H2 adsorbed on Mo(110) precovered with 1.8 CH2CHCH2 per nm², 1.12 nm² cell
functional: rev-vdW-DF2
d_min(H–Mo), adsorbate H to surface Mo: 1.90 angstrom
adsorbate H–H bond length: 0.87 angstrom